DFT results

PBE gives Hf2ZrCN2 (#5) a minimum first-shell distance around Hf of 2.266 angstrom and a maximum first-shell Hf–neighbour separation r_max of 2.322 angstrom.

AM05 predicts that SnWO5 (#9) (under uniaxial strain of -3% in the [010] direction, other dimensions fixed) (remark: doubtful) has an electron effective mass of 1.32 mₑ.